PBEsol predicts that Rb2HfCl2I4 (C2/m) (remark: without LO-TO splitting) has a highest Γ-point phonon frequency of 290 cm⁻¹.
PBEsol gives As$_2$In$_5$PSb$_2$ (R3m, No. 160) (remark: without LO-TO splitting) a highest Γ-point phonon frequency of 294 cm⁻¹.
AM05 predicts that Sc$_6$SiSn$_2$Te$_3$ (C2/m, No. 12) (under 2 GPa) has a density of states within about 0.4 eV of the Fermi energy of 0.341 states/eV per atom.
N12 gives Cl$_3$CsRb$_2$ (P$\bar{3}$m1, No. 164) a lowest ω$_{opt}$(Γ) (< 0 if imaginary) of 41.58 cm⁻¹, a mean high-frequency relative permittivity of 2.274, an isotropically averaged refractive index n(λ → ∞) of 1.508 and an optical anisotropy Δn (n$_e$ − n$_o$) of 0.001.